r2SCAN gives Hf₂RhCu [P4/mmm, tetragonal] an unscreened plasma frequency of 4.99 eV, a v_F,rms of 4.59 ×10⁵ m/s, a ρλ of 9.77 ×10⁻¹⁶ Ω m², a minimum plasma frequency of 4.53 eV, a largest intraband plasma frequency of 5.79 eV and a product of resistivity and electron mean free path along the most favourable axis of 7.38 ×10⁻¹⁶ Ω m².